Computed values

According to DFT (r2SCAN), an O atom (bonded to 2 In and 1 Ga; 3.49 Å from the defect) at an O vacancy holding one H (charge -1; as H on metal; the missing O was bonded to 2 In and 2 Zn; nearest metals Zn at 1.5 Å, Zn at 2.1 Å, In at 2.5 Å, In at 2.5 Å and In at 2.9 Å) in a-In–Ga–Zn–O with cation ratio In:Ga:Zn = 2:1:1 (remark: such values missed their lab check; a learned potential made the glass; it may ionize in a larger cell; metals trap two of the electrons, and in HSE06 such forms are almost never as stable as charge +1; includes a lasting rearrangement of the glass) has a ¹⁷O quadrupole coupling constant (C_Q) of 4.84 MHz and a quadrupole asymmetry parameter η of 0.83.
According to DFT (r2SCAN), an O atom (bonded to 1 In, 1 Ga and 1 Zn; 2.75 Å from the defect) at an O vacancy (charge +2; the missing O was bonded to 2 In and 1 Zn; nearest metals In at 2.2 Å, In at 2.4 Å, Zn at 2.6 Å, Zn at 3.7 Å and Zn at 3.7 Å) in a-InGaZnO4 (low density, 5.53 g/cc) (remark: such values missed their lab check; a learned potential made the glass) has a ¹⁷O quadrupole coupling constant (C_Q) of 5.51 MHz and a quadrupole asymmetry parameter η of 0.57.
At the DFT (r2SCAN) level, an O atom (bonded to 3 In and 1 Ga; 3.04 Å from the defect) at interstitial H (charge -1; as H on metal; nearest metals In at 1.8 Å, In at 2.0 Å, Ga at 2.4 Å, In at 2.9 Å and In at 3.5 Å) in a-InGaO (In:Ga = 3:1) (remark: such values missed their lab check; a learned potential made the glass; usually not the lowest form at this charge; includes a lasting rearrangement of the glass) shows a ¹⁷O quadrupole coupling constant (C_Q) of 3.27 MHz and a quadrupole asymmetry parameter η of 0.34.
At the LAK on r²SCAN geometries level, an O atom (bonded to 4 Zn; 3.47 Å from the defect) at an O vacancy (charge 0; the missing O was bonded to 4 Zn; nearest metals Zn at 1.5 Å, Zn at 1.8 Å, Zn at 1.9 Å, Zn at 3.2 Å and Zn at 3.3 Å) in a-In–Ga–Zn–O with cation ratio In:Ga:Zn = 1:1:4 (remark: such values missed their lab check; a learned potential made the glass; the sign means little, as η is near 1) shows a ¹⁷O quadrupole coupling constant (C_Q) of -1.13 MHz.
According to DFT (r2SCAN), an O atom (bonded to 3 Ga; 2.58 Å from the defect) at an O vacancy holding two H (charge +2; as one H on metal and a hydroxyl; the missing O was bonded to 3 Ga; nearest metals Ga at 1.6 Å, Ga at 2.0 Å, Ga at 2.7 Å, Ga at 3.4 Å and Ga at 3.4 Å) in amorphous Ga-Zn oxide (Ga:Zn = 2:1) (remark: such values missed their lab check; a learned potential made the glass; includes a lasting rearrangement of the glass) has a ¹⁷O quadrupole coupling constant (C_Q) of 5.72 MHz and a quadrupole asymmetry parameter η of 0.19.
According to DFT (r2SCAN), an O atom (bonded to 1 In and 2 Zn at 1.90 to 2.09 Å) in a-In–Ga–Zn–O with cation ratio In:Ga:Zn = 2:1:3 (quenched sample no. 2, free of defects) (remark: such values missed their lab check; a learned potential made the glass) has a ¹⁷O quadrupole coupling constant (C_Q) of 3.13 MHz and a quadrupole asymmetry parameter η of 0.47.
At the r²SCAN with semicore states level, an O atom (bonded to 3 In and 1 Ga at 1.87 to 2.52 Å) in a-InGaO (In:Ga = 1:1) (quenched sample no. 2, free of defects) (remark: such values missed their lab check; a learned potential made the glass; the sign means little, as η is near 1) shows a ¹⁷O quadrupole coupling constant (C_Q) of 2.58 MHz.
At the DFT (r2SCAN) level, an O atom (bonded to 1 In, 1 Ga and 2 Zn; 2.67 Å from the defect) at an O vacancy holding one H (charge +1; as H on metal; the missing O was bonded to 1 In, 1 Ga and 1 Zn; nearest metals Zn at 1.8 Å, Ga at 2.0 Å, In at 2.7 Å, Zn at 3.3 Å and Zn at 3.4 Å) in a-In–Ga–Zn–O with cation ratio In:Ga:Zn = 5:1:6 (remark: such values missed their lab check; a learned potential made the glass) shows a ¹⁷O quadrupole coupling constant (C_Q) of 3.60 MHz and a quadrupole asymmetry parameter η of 0.52.
According to r²SCAN with semicore states, an O atom (bonded to 3 In and 1 Ga at 2.00 to 2.44 Å) in a-InGaO (In:Ga = 2:1) (quenched sample no. 2, free of defects) (remark: such values missed their lab check; a learned potential made the glass) has a ¹⁷O quadrupole coupling constant (C_Q) of 3.19 MHz.
According to LAK on r²SCAN geometries, an O atom (bonded to 1 Ga and 3 Zn; 2.78 Å from the defect) at an O vacancy (charge +2; the missing O was bonded to 1 Ga and 2 Zn; nearest metals Zn at 2.5 Å, Zn at 2.5 Å, Ga at 2.9 Å, Ga at 3.1 Å and Ga at 3.4 Å) in a-GaZnO (Ga:Zn = 1:2) (remark: such values missed their lab check; a learned potential made the glass; includes a lasting rearrangement of the glass) has a ¹⁷O quadrupole coupling constant (C_Q) of -2.56 MHz.
According to HSE06 on r²SCAN geometries, an O atom (bonded to 1 In and 2 Ga; 3.37 Å from the defect) at interstitial H (charge +1; as a hydroxyl; nearest metals Zn at 2.4 Å, In at 2.6 Å, In at 2.7 Å, Zn at 2.8 Å and Ga at 2.9 Å) in a-In–Ga–Zn–O with cation ratio In:Ga:Zn = 2:2:1 (remark: such values missed their lab check; a learned potential made the glass) has a ¹⁷O quadrupole coupling constant (C_Q) of 5.94 MHz.
According to HSE06 on r²SCAN geometries, an O atom (bonded to 4 In; 3.87 Å from the defect) at an O vacancy holding two H (charge +2; as one H on metal and a hydroxyl; the missing O was bonded to 3 In and 1 Zn; nearest metals In at 1.9 Å, In at 2.3 Å, Zn at 2.6 Å, In at 2.8 Å and In at 3.4 Å) in a-In–Ga–Zn–O with cation ratio In:Ga:Zn = 10:1:1 (remark: such values missed their lab check; a learned potential made the glass) has a ¹⁷O quadrupole coupling constant (C_Q) of 2.13 MHz.
According to LAK on r²SCAN geometries, an O atom (bonded to 2 Ga and 1 Zn; 2.69 Å from the defect) at an O vacancy (charge +2; the missing O was bonded to 3 Ga; nearest metals Ga at 1.9 Å, Ga at 1.9 Å, Ga at 2.4 Å, Zn at 2.7 Å and Zn at 3.1 Å) in amorphous In-Ga-Zn oxide (In:Ga:Zn = 1:3:2) (remark: such values missed their lab check; a learned potential made the glass) has a ¹⁷O quadrupole coupling constant (C_Q) of 5.76 MHz.
At the LAK on r²SCAN geometries level, an O atom (bonded to 2 Ga and 1 Zn; 3.86 Å from the defect) at an O vacancy (charge +2; the missing O was bonded to 2 Ga and 2 Zn; nearest metals Ga at 2.2 Å, Ga at 2.4 Å, Zn at 2.5 Å, Zn at 2.7 Å and Ga at 3.0 Å) in amorphous Ga-Zn oxide (Ga:Zn = 5:1) (remark: such values missed their lab check; a learned potential made the glass; includes a lasting rearrangement of the glass; the sign means little, as η is near 1) shows a ¹⁷O quadrupole coupling constant (C_Q) of 4.52 MHz.
According to LAK on r²SCAN geometries, an O atom (bonded to 1 Ga and 2 Zn; 2.67 Å from the defect) at interstitial H (charge -1; as H on metal; nearest metals Ga at 1.6 Å, Zn at 2.0 Å, Zn at 2.1 Å, Zn at 3.2 Å and Zn at 3.3 Å) in a-In–Ga–Zn–O with cation ratio In:Ga:Zn = 1:3:6 (remark: such values missed their lab check; a learned potential made the glass; usually not the lowest form at this charge; the sign means little, as η is near 1) has a ¹⁷O quadrupole coupling constant (C_Q) of -4.43 MHz.
According to HSE06 on r²SCAN geometries, an O atom (bonded to 4 In at 2.08 to 2.28 Å) in a-InZnO (In:Zn = 1:1) (quenched sample no. 3, free of defects) (remark: such values missed their lab check; a learned potential made the glass) has a ¹⁷O quadrupole coupling constant (C_Q) of 2.49 MHz.